| compound | symmetry | case | functional | remark | result |
|---|---|---|---|---|---|
| copper aluminum ditelluride | - | two-dimensional crystal, uniaxial strain εyy = +1.5%, y in-plane and ⊥ shortest lattice vector | GLLB-SC | doubtful | directionally averaged hole effective mass (harmonic mean) 0.373 m₀ |
| elpasolite Cs2LiYCl6 | Fm-3m | - | PBE | doubtful | directionally averaged hole effective mass (harmonic mean) 1.703 m₀ |
| PbCdSSe | R3m | at 2 GPa | LDA (VWN) | - | directionally averaged hole effective mass (harmonic mean) 0.404 m₀ |
| LiBiV₂O₇ | C2, #5 | uniaxially strained by +1.6% along [001] | r2SCAN | - | directionally averaged hole effective mass (harmonic mean) 1.357 m₀ |
| Ga₃PAs₂ | P3m1, #156 | +0.75% shear deformation between [0001] and [11̄00] | RPBE | - | directionally averaged hole effective mass (harmonic mean) 0.110 m₀ |
| Zn2SSe | P3m1 | +3% biaxial strain in the (11-20) plane, other dimensions held | PBEsol | - | directionally averaged hole effective mass (harmonic mean) 0.314 m₀; energy difference ΔE with respect to the unstrained lattice 16.87 meV/atom; avg. in-plane stress (+ = tension) 4.435 GPa |
| ordered Na₀.₅Li₀.₅S | P6₃/mmc, #194 | uniaxially strained by +1.6% along [11̄00] | PBEsol | - | directionally averaged hole effective mass (harmonic mean) 0.680 m₀; energy difference ΔE with respect to the unstrained lattice 0.603 meV/atom; uniaxial tensile stress (negative in compression) 0.684 GPa |
| CdMgV₂O₇ | C2, #5 | - | LDA | doubtful | directionally averaged hole effective mass (harmonic mean) 2.281 m₀ |